Calculated properties

| compound | space group | case | functional | result | experiment |
|---|---|---|---|---|---|
| Mn3 O8 Si1 | C2/c | - | r2SCAN+U | crystal density 5.07 g/cm3; energy relative to competing phases 67 meV per atom | - |
| Au2 O3 Sb1 | C2/m | - | r2SCAN+rVV10 | crystal density 10.58 g/cm3; energy relative to competing phases 63 meV per atom; energy of cohesion 3.99 eV atom⁻¹; DOS(E_F) 0.17 per eV per atom | - |
| FePO₄ (ferric orthophosphate) | C2 | - | r2SCAN+U | crystal density 3.42 g/cm3 | FePO4 (phase not stated): density = 3.04 g/cm³ |
| Sr3Y2Si3 | P63/mcm | - | DFT (r2SCAN) | crystal density 3.70 g/cm3; energy relative to competing phases 137 meV per atom; energy of cohesion 3.94 eV atom⁻¹; DOS(E_F) 0.12 per eV per atom | - |
| Ga2 O3 Si1 | Cmc2₁ | - | DFT (r2SCAN) | crystal density 4.53 g/cm3; energy relative to competing phases 186 meV per atom; energy of cohesion 5.06 eV atom⁻¹; DOS(E_F) 0.14 per eV per atom | - |
| Sc1 W1 | Fd-3m | - | DFT (r2SCAN) | crystal density 10.45 g/cm3; energy relative to competing phases 258 meV per atom; energy of cohesion 5.74 eV atom⁻¹; DOS(E_F) 1.60 per eV per atom | - |
| Cr1 P4 Sn3 | R-3m | - | r2SCAN+rVV10 | crystal density 5.62 g/cm3; energy relative to competing phases 134 meV per atom; energy of cohesion 3.62 eV atom⁻¹; DOS(E_F) 0.33 per eV per atom | - |
| Hf1 La2 O7 Tc1 | C222₁ | - | DFT (r2SCAN) | crystal density 7.03 g/cm3; energy relative to competing phases 201 meV per atom; energy of cohesion 6.73 eV atom⁻¹ | - |
| Ru1 S1 Te1 | R-3 | - | r2SCAN+rVV10 | crystal density 7.82 g/cm3; energy relative to competing phases 143 meV per atom; energy of cohesion 4.53 eV atom⁻¹ | - |
| Ag2HfIrO5 | C2/m | - | DFT (r2SCAN) | crystal density 9.48 g/cm3; energy relative to competing phases 171 meV per atom; energy of cohesion 5.18 eV atom⁻¹ | - |
| O7 V2 W1 | Cm | - | r2SCAN+U+rVV10 | crystal density 5.38 g/cm3 | O7 V2 W1 (monoclinic, C2): density = 5.41 g/cm³ (directly measured, not X-ray) |
| InMo2N3 | P-3m1 | - | DFT (r2SCAN) | crystal density 8.19 g/cm3; energy of cohesion 5.08 eV atom⁻¹; DOS(E_F) 0.185 per eV per atom | - |
| Mo1 N4 Sc2 | P6₃mc | - | DFT (r2SCAN) | crystal density 4.57 g/cm3; energy of cohesion 6.04 eV atom⁻¹ | - |
| Cu2 O6 W1 | P2₁ | - | DFT (r2SCAN) | crystal density 6.67 g/cm3; energy relative to competing phases 51 meV per atom; energy of cohesion 4.97 eV atom⁻¹ | - |
| Ca₃N₂ (tricalcium dinitride) | Pnma | - | DFT (r2SCAN) | crystal density 3.06 g/cm3; energy relative to competing phases 118 meV per atom; energy of cohesion 4.00 eV atom⁻¹ | Ca3N2 (γ): density = 2.63 g/cm³ (X-ray) |
| Ag1 Cu2 O4 Sb1 | Cc | spin polarization neglected | r2SCAN+rVV10 | crystal density 6.40 g/cm3; energy of cohesion 4.06 eV atom⁻¹; DOS(E_F) 0.022 per eV per atom | - |